DFT results

Within r²SCAN on r²SCAN+rVV10 geometries, an O atom (in C4H12HfO4; bonded to C and Hf, and to Si of the surface) of reacted Hf(OMe)4 (split into C3H9HfO3 (on O) and CH3O (on Si)) on a-SiO2 (4.1 F/nm²) (coverage = 0.69/nm2) (remark: one small patch, and a learned potential made the glass; the surface is metastable, as it has a lower form; other products may be lower) is found to have an initial-state Bader charge of O (no core hole) of -1.40 e, a final-state Bader charge of O, including the core-hole charge of -0.80 e and a Bader electrons gained by the adsorbate upon core-hole creation (overestimates the charge transfer) of 0.17.
A surface O atom (bonded to H, O and Hf; donating an H bond to F; 0.1 Å below the adsorbate-free surface's top heavy atom) beside reacted F2 (split into 2 × F (on Hf)) on (-111)-oriented monoclinic HfO2 after surface hydroxylation (2.3 × 10¹⁴ terminal and 2.3 × 10¹⁴ bridging OH groups/cm²) (coverage = 0.76/nm2) was studied in r²SCAN on r²SCAN+rVV10 geometries (remark: other products may be lower; less sure, as electrons probably drifted into a level that the hole pulls down), where its final-state Bader charge of O, including the core-hole charge equals -0.47 e.